crystal; symmetry; case; method; remark; result
cubic Pt7In; Fm-3m; -; LDA (VWN); doubtful; electronic density of states near the Fermi level (within about 0.2 eV) 1.133 states/eV per atom
cubic AuAl; P2_13; -; AM05; -; electronic density of states near the Fermi level (within about 0.2 eV) 0.191 states/eV per atom
tetragonal Mg2Rh; I4/mcm; -; TPSS; -; electronic density of states near the Fermi level (within about 0.2 eV) 0.367 states/eV per atom
trigonal MgLu2C2; P-3m1; -; DFT (PBEsol); -; electronic density of states near the Fermi level (within about 0.2 eV) 0.051 states/eV per atom
monoclinic MgSn2; C2/c; on the lattice of MgIn2; DFT (LDA); -; electronic density of states near the Fermi level (within about 0.2 eV) 0.439 states/eV per atom
tetragonal TaW4; I4/m; -; DFT (r2SCAN); -; electronic density of states near the Fermi level (within about 0.2 eV) 0.346 states/eV per atom
rhombohedral Hf2PTe2; R-3m; on the lattice of Hf2PSe2; DFT (LDA); -; electronic density of states near the Fermi level (within about 0.2 eV) 0.353 states/eV per atom
hexagonal Pt3Pd3GeSi2; P-62m; -; r2SCAN+SOC; -; electronic density of states near the Fermi level (within about 0.2 eV) 0.184 states/eV per atom
tetragonal CaGa4; I4/mmm; on the lattice of BaGa4; vdW-DF; -; electronic density of states near the Fermi level (within about 0.2 eV) 0.391 states/eV per atom
cubic AgAuSn; F-43m; -; AM05; -; "electronic density of states near the Fermi level (within about 0.2 eV) 0.365 states/eV per atom; Fermi velocity averaged over the Fermi surface 11.26 10⁵ m/s; elastic constant C11 102.9 GPa; elastic constant C12 90.24 GPa; elastic constant C44 9.79 GPa"
orthorhombic Ga3AlNAs3; Pmm2; -; DFT (PBEsol); -; electronic density of states near the Fermi level (within about 0.2 eV) 0.044 states/eV per atom
tetragonal BaGaSiF; P4/nmm; -; BLYP; doubtful; electronic density of states near the Fermi level (within about 0.2 eV) 0.124 states/eV per atom